{"formula": "Cu3Er2RbS5", "sg": "Cmcm", "case": "(001) surface plane, top layer RbCuS, then S, from the bulk band edges", "xc": "HSE06 hybrid DFT", "remark": "4f levels left out", "ionization energy [eV]": 4.5}
{"formula": "hexacelsian (barium aluminosilicate)", "sg": "P-3", "case": "(10-10) surface plane, top layer half a plane of BaO2, then AlSiO, from the bulk band edges", "xc": "HSE06 hybrid DFT", "ionization energy [eV]": 8.7}
{"formula": "AgCuGa2Se4", "sg": "I-4", "case": "(101) surface plane, top layer Cu, then Se, from the bulk band edges", "xc": "HSE06 hybrid DFT", "ionization energy [eV]": 5.7}
{"formula": "ordered Mg0.2Zn0.8S", "sg": "P3m1", "case": "(11-20) surface plane, top layer MgZn4S5, then MgZn4S5, from the bulk band edges", "xc": "r2SCAN meta-GGA", "ionization energy [eV]": 6.2}
{"formula": "pseudobrookite-type iron dititanate", "case": "(100) surface plane, top layer FeTi2O5, then FeTi2O5, from the bulk band edges", "xc": "r2SCAN+U", "ionization energy [eV]": 5.3}
{"formula": "InS3Si", "sg": "P-31m", "case": "(10-13) surface plane, top layer S, then S, half a plane of Si, S, In, S and S, from the bulk band edges", "xc": "r2SCAN+rVV10", "ionization energy [eV]": 6.3}
{"formula": "C4H8Li2O8", "sg": "P-1", "case": "(010) surface plane, top layer half a plane of H, then half a plane of Li, O, half a plane of H and O, from the bulk band edges", "xc": "HSE06 hybrid DFT", "ionization energy [eV]": 6.6}
{"formula": "cubic perovskite calcium titanate", "case": "(100) surface plane, top layer CaO, then TiO2, from the bulk band edges", "xc": "HSE06 hybrid DFT", "ionization energy [eV]": 5.3}
{"formula": "layered LiO2Rh", "sg": "R-3m", "case": "(10-17) surface plane, top layer half a plane of Li, then O, from the bulk band edges", "xc": "r2SCAN meta-GGA", "ionization energy [eV]": 4.2}
{"formula": "BeCdP4Si2", "sg": "I-4", "case": "(100) surface plane, top layer 2 P, then BeCdSi2, from the bulk band edges", "xc": "HSE06 hybrid DFT", "ionization energy [eV]": 5.8}
{"formula": "AuCuGa2O4", "sg": "P-6m2", "case": "(11-20) surface plane, top layer AuCuGa2O4, then AuCuGa2O4, from the bulk band edges", "xc": "HSE06 hybrid DFT", "ionization energy [eV]": 5.1}
{"formula": "Ba2Ta6O15(TeO3)2", "sg": "C2/m", "case": "(001) surface, ending in half a plane of O over Ba, from the bulk band edges", "xc": "r2SCAN meta-GGA", "ionization energy [eV]": 6.0}
{"formula": "stannite BeCu2S4Sn", "case": "(001) surface plane, top layer half a plane of Cu, then 2 S, from the bulk band edges", "xc": "HSE06 hybrid DFT", "ionization energy [eV]": 5.2}
{"formula": "CoCl2·H2O", "sg": "Pna2_1", "case": "(110) surface plane, top layer Cl, then H, from the bulk band edges", "xc": "r2SCAN+U+rVV10", "ionization energy [eV]": 7.7}
{"formula": "lanthanum(III) tungstate", "sg": "C2/c", "case": "(11-1) surface plane, top layer half a plane of O, then O, O, WO, half a plane of O and La, from the bulk band edges", "xc": "HSE06 hybrid DFT", "ionization energy [eV]": 9.6}
{"formula": "CuSeO3", "sg": "P-1", "case": "(010) surface, ending in O over O and Cu, from the bulk band edges", "xc": "r2SCAN meta-GGA", "ionization energy [eV]": 6.3}
{"formula": "ordered AgBSe0.5S1.5", "sg": "C2", "case": "(30-1) surface plane, top layer S, then Ag2B2SeS, from the bulk band edges", "xc": "HSE06 hybrid DFT", "ionization energy [eV]": 6.0}
{"formula": "Br5Cs2Tl", "sg": "Pnma", "case": "(100) surface plane, top layer half a plane of Cs, then Cs, 3 Br, 3 Br, half a plane of Cs and Tl, from the bulk band edges", "xc": "r2SCAN+rVV10", "ionization energy [eV]": 4.8}
{"formula": "Ba2O5W", "sg": "Pnma", "case": "(100) surface plane, top layer BaO2 (out of BaWO2), then O, W (out of BaWO2) and BaO, from the bulk band edges", "xc": "r2SCAN meta-GGA", "ionization energy [eV]": 5.1}
{"formula": "hafnium molybdate", "sg": "P-3m1", "case": "(0001) surface plane, top layer O, then Mo, from the bulk band edges", "xc": "HSE06 hybrid DFT", "ionization energy [eV]": 10.0}
{"formula": "Cu2HgSiTe3S", "sg": "Cm", "case": "(11-1) surface, ending in half a plane of Hg over S, from the bulk band edges", "xc": "r2SCAN+rVV10", "ionization energy [eV]": 4.7}
{"formula": "silver copper sulfide", "sg": "Pnma", "case": "(001) surface plane, top layer S, then Ag, from the bulk band edges", "xc": "r2SCAN meta-GGA", "ionization energy [eV]": 5.2}
{"formula": "Ruddlesden-Popper Ba2O4Zr", "case": "(101) surface plane, top layer half a plane of O, then Ba, from the bulk band edges", "xc": "HSE06 hybrid DFT", "ionization energy [eV]": 5.0}
{"formula": "Al4C2SeS", "sg": "I-4", "case": "(110) surface, ending in Al over CSe, from the bulk band edges", "xc": "r2SCAN meta-GGA", "ionization energy [eV]": 6.0}